Computed values

[PET-OMat-S (machine-learned potential)] GaCuAu2 (P4/mmm): shear modulus (Hill average) = 18.13 GPa, Young's modulus (Hill average) = 51.62 GPa, elastic constant C11 = 154.1 GPa, elastic constant C12 = 78.90 GPa, elastic constant C13 = 108.6 GPa, elastic constant C33 = 115.0 GPa
[PET-OMat-S (machine-learned potential)] FeMnBi3Sb3O14 (R-3m) (remark: not the ground state): shear modulus (Hill average) = 71.82 GPa, Young's modulus (Hill average) = 184.7 GPa, elastic constant C11 = 238.6 GPa, elastic constant C12 = 93.16 GPa, elastic constant C13 = 103.6 GPa, elastic constant C33 = 217.8 GPa
[PET-MAD-S 1.6+D3(BJ) (machine-learned potential)] Xe (P6_3/mmc): shear modulus (Hill average) = 2.65 GPa, Young's modulus (Hill average) = 6.58 GPa, elastic constant C11 = 8.29 GPa, elastic constant C12 = 3.00 GPa, elastic constant C13 = 1.57 GPa, elastic constant C33 = 9.21 GPa
[MACE-MPA-0 (machine-learned potential)] Ni2Ir3Mo (C2/m): shear modulus (Hill average) = 126.9 GPa, Young's modulus (Hill average) = 332.9 GPa, Poisson's ratio (Hill average) = 0.311, longitudinal speed of sound in a polycrystal = 5.368 km/s, transverse speed of sound in a polycrystal = 2.810 km/s, elastic Debye temperature = 392.1 K
[PET-OMAD-S (machine-learned potential)] Cd4MgSTe4 (R3m): shear modulus (Hill average) = 12.84 GPa, Young's modulus (Hill average) = 34.90 GPa, elastic constant C11 = 61.63 GPa, elastic constant C12 = 31.28 GPa, elastic constant C13 = 29.25 GPa, elastic constant C33 = 68.02 GPa
[Stillinger-Weber (force field)] Zn5Hg2S5Se2 (R3m): shear modulus (Hill average) = 29.08 GPa, Young's modulus (Hill average) = 77.89 GPa, elastic constant C11 = 121.3 GPa, elastic constant C12 = 59.41 GPa, elastic constant C13 = 58.59 GPa, elastic constant C33 = 131.2 GPa
[PET-OMat-S (machine-learned potential)] Au2Nb5 (I4/mmm): shear modulus (Hill average) = 20.04 GPa, Young's modulus (Hill average) = 57.80 GPa, elastic constant C11 = 214.1 GPa, elastic constant C12 = 150.5 GPa, elastic constant C13 = 133.2 GPa, elastic constant C33 = 233.8 GPa
[PET-OMAD-S (machine-learned potential)] Mg2GaZr (I4/mmm): shear modulus (Hill average) = 17.53 GPa, Young's modulus (Hill average) = 47.86 GPa, elastic constant C11 = 89.48 GPa, elastic constant C12 = 88.88 GPa, elastic constant C13 = 26.62 GPa, elastic constant C33 = 86.23 GPa
[PET-OMAD-S (machine-learned potential)] Cu2Pt3Ba (P6/mmm): shear modulus (Hill average) = 59.83 GPa, Young's modulus (Hill average) = 156.0 GPa, elastic constant C11 = 211.1 GPa, elastic constant C12 = 90.53 GPa, elastic constant C13 = 91.36 GPa, elastic constant C33 = 225.0 GPa
[DFT (PBEsol)] PbSn2MgTe4 (P2/m), on the lattice of MgSn2CdTe4: shear modulus (Hill average) = 28.10 GPa, Young's modulus (Hill average) = 72.78 GPa, Poisson's ratio (Hill average) = 0.295, longitudinal speed of sound in a polycrystal = 3.708 km/s, transverse speed of sound in a polycrystal = 2.000 km/s, elastic Debye temperature = 216.5 K
[MACE-MPA-0 (machine-learned potential)] Cd5FeY (P4/mmm), on the lattice of YFeIn5: shear modulus (Hill average) = 24.08 GPa, Young's modulus (Hill average) = 61.98 GPa, Poisson's ratio (Hill average) = 0.287, longitudinal speed of sound in a polycrystal = 3.326 km/s, transverse speed of sound in a polycrystal = 1.819 km/s, elastic Debye temperature = 212.2 K
[PET-OMat-S (machine-learned potential)] HgCdMgS3 (C222_1): shear modulus (Hill average) = 18.01 GPa, Young's modulus (Hill average) = 48.47 GPa, highest zone-centre vibration of the computed cell = 333.2 cm⁻¹, energy relative to the Imm2 order = -0.021 meV/atom, Poisson's ratio (Hill average) = 0.346, longitudinal speed of sound in a polycrystal = 4.018 km/s
[SevenNet-l3i5 (machine-learned potential)] FeGe4S2Te3 (Cm): shear modulus (Hill average) = 22.20 GPa, Young's modulus (Hill average) = 53.56 GPa, Poisson's ratio (Hill average) = 0.206, longitudinal speed of sound in a polycrystal = 3.197 km/s, transverse speed of sound in a polycrystal = 1.945 km/s, elastic Debye temperature = 226.8 K
[DFT (r2SCAN)] MgGa2Se2S2 (C2): shear modulus (Hill average) = 22.70 GPa, Young's modulus (Hill average) = 58.25 GPa, Poisson's ratio (Hill average) = 0.283, longitudinal speed of sound in a polycrystal = 4.397 km/s, transverse speed of sound in a polycrystal = 2.418 km/s
[SevenNet-0 (machine-learned potential)] NiZrSi2 (Pmn2_1): shear modulus (Hill average) = 44.63 GPa, Young's modulus (Hill average) = 121.6 GPa, Poisson's ratio (Hill average) = 0.363, longitudinal speed of sound in a polycrystal = 5.911 km/s, transverse speed of sound in a polycrystal = 2.744 km/s, elastic Debye temperature = 377.9 K
[PBEsol+D3(BJ)] MgCdS2 (P-4m2), on the lattice of MgCdSe2: shear modulus (Hill average) = 19.76 GPa, Young's modulus (Hill average) = 49.36 GPa, elastic constant C11 = 64.21 GPa, elastic constant C12 = 10.62 GPa, elastic constant C13 = 24.30 GPa
[GAM] Sr6CSeCl6 (P4/mmm): shear modulus (Hill average) = 19.21 GPa, Young's modulus (Hill average) = 47.98 GPa, elastic constant C11 = 73.19 GPa, elastic constant C12 = 11.74 GPa, elastic constant C13 = 12.41 GPa, elastic constant C33 = 67.47 GPa
[DFT (PBEsol)] AuIn3P2Te2 (P-4m2): shear modulus (Hill average) = 20.75 GPa, Young's modulus (Hill average) = 55.66 GPa, elastic constant C11 = 87.56 GPa, elastic constant C12 = 37.21 GPa, elastic constant C13 = 49.49 GPa, elastic constant C33 = 77.66 GPa
[PET-MAD-S 1.6 (machine-learned potential)] AgLaCaSe3 (P2_1/m): shear modulus (Hill average) = 19.15 GPa, Young's modulus (Hill average) = 50.62 GPa, Poisson's ratio (Hill average) = 0.322, longitudinal speed of sound in a polycrystal = 3.682 km/s, transverse speed of sound in a polycrystal = 1.888 km/s, elastic Debye temperature = 209.9 K
[PET-OMat-S (machine-learned potential)] AgPdF4 (C2/m): shear modulus (Hill average) = 12.18 GPa, Young's modulus (Hill average) = 33.97 GPa, Poisson's ratio (Hill average) = 0.395, longitudinal speed of sound in a polycrystal = 3.653 km/s, transverse speed of sound in a polycrystal = 1.525 km/s, elastic Debye temperature = 206.7 K
[PET-OMat-S (machine-learned potential)] Mn4Co8Ge3Si (R-3m): shear modulus (Hill average) = 90.34 GPa, Young's modulus (Hill average) = 235.7 GPa, elastic constant C11 = 349.4 GPa, elastic constant C12 = 139.8 GPa, elastic constant C13 = 113.4 GPa, elastic constant C33 = 376.0 GPa
[MACE-MPA-0 (machine-learned potential)] CuCo4Ti (F-43m): shear modulus (Hill average) = 75.23 GPa, Young's modulus (Hill average) = 199.9 GPa, elastic constant C11 = 271.7 GPa, elastic constant C12 = 155.3 GPa, elastic constant C44 = 89.32 GPa, Poisson's ratio (Hill average) = 0.328
[rev-vdW-DF2] SnBr2 (P-3m1): shear modulus (Hill average) = 7.47 GPa, Young's modulus (Hill average) = 19.36 GPa, elastic constant C11 = 31.92 GPa, elastic constant C12 = 10.87 GPa, elastic constant C13 = 10.74 GPa
[EAM (force field)] Al5NiFe4 (P4/mmm): shear modulus (Hill average) = 37.02 GPa, Young's modulus (Hill average) = 96.61 GPa, elastic constant C11 = 104.3 GPa, elastic constant C12 = 72.09 GPa, elastic constant C13 = 71.86 GPa, elastic constant C33 = 103.0 GPa
[PET-OMat-S (machine-learned potential)] ZrTa2Mo2C5 (C2/m): shear modulus (Hill average) = 175.9 GPa, Young's modulus (Hill average) = 434.2 GPa, Poisson's ratio (Hill average) = 0.234, longitudinal speed of sound in a polycrystal = 6.998 km/s, transverse speed of sound in a polycrystal = 4.124 km/s, elastic Debye temperature = 606.0 K
[SevenNet-0 (machine-learned potential)] Hf3SiO (Cmcm): shear modulus (Hill average) = 59.64 GPa, Young's modulus (Hill average) = 160.2 GPa, Poisson's ratio (Hill average) = 0.343, longitudinal speed of sound in a polycrystal = 4.559 km/s, transverse speed of sound in a polycrystal = 2.228 km/s, elastic Debye temperature = 295.6 K
[PET-OMat-S (machine-learned potential)] Sn2Ge13Si (P3m1): shear modulus (Hill average) = 35.84 GPa, Young's modulus (Hill average) = 87.49 GPa, elastic constant C11 = 101.5 GPa, elastic constant C12 = 30.33 GPa, elastic constant C13 = 21.72 GPa, elastic constant C33 = 119.6 GPa
[DFT (r2SCAN)] MgHgPb2As4 (I-4), on the lattice of MgHgSn2As4: shear modulus (Hill average) = 19.63 GPa, Young's modulus (Hill average) = 53.25 GPa, elastic constant C11 = 77.48 GPa, elastic constant C12 = 54.78 GPa, elastic constant C13 = 53.94 GPa, elastic constant C33 = 75.90 GPa
[DFT (PBEsol)] Ga2AgS3Br (Cm), on the lattice of AgGa2S3I: shear modulus (Hill average) = 16.31 GPa, Young's modulus (Hill average) = 41.80 GPa, Poisson's ratio (Hill average) = 0.281, longitudinal speed of sound in a polycrystal = 3.585 km/s, transverse speed of sound in a polycrystal = 1.978 km/s
[Stillinger-Weber (force field)] Cd7Se6Te (R3m): shear modulus (Hill average) = 28.50 GPa, Young's modulus (Hill average) = 72.08 GPa, elastic constant C11 = 90.20 GPa, elastic constant C12 = 31.95 GPa, elastic constant C13 = 29.61 GPa, elastic constant C33 = 96.64 GPa
[DFT (PBEsol)] Zr2N2Te (Immm): shear modulus (Hill average) = 47.99 GPa, Young's modulus (Hill average) = 126.6 GPa, median energy of the optical transitions = 3.689 eV, Poisson's ratio (Hill average) = 0.320, longitudinal speed of sound in a polycrystal = 5.568 km/s
[SevenNet-0 (machine-learned potential)] Al4Pt2Pd (C2/m): shear modulus (Hill average) = 17.89 GPa, Young's modulus (Hill average) = 50.92 GPa, Poisson's ratio (Hill average) = 0.424, longitudinal speed of sound in a polycrystal = 3.899 km/s, transverse speed of sound in a polycrystal = 1.419 km/s, elastic Debye temperature = 189.8 K